Calculated properties

ZnSi2P3 in Imm2, no. 44 | r²SCAN | ε″ (interband, 0.5 eV) 2.1 | ε″ (interband, 0.75 eV) 0.81 | ε″ (interband, 1 eV) 1.4 | ε″ (interband, 1.25 eV) 0.68 | ε″ (interband, 1.5 eV) 0.46 | ε″ (interband, 2 eV) 2.4